Q: What does r2SCAN+rVV10 give for Fe3Ni3Sb4 [Pm] (remark: the magnetic order is undecided)?
A: The total magnetic moment per atom is 0.8 μ_B/atom.

Task: estimate the r2SCAN meta-GGA result for monoclinic MoBa3OSe4 [#12] (remark: the magnetic order is undecided).
Answer: total magnetic moment per atom 0.0 μ_B/atom

Q: What does r2SCAN meta-GGA give for triclinic MoZr2CuN4 [#2]?
A: The total magnetic moment per atom is 0.0 μ_B/atom.

Task: estimate the r2SCAN+rVV10 result for monoclinic TiScSbO6 [#14].
Answer: total magnetic moment per atom 0.0 μ_B/atom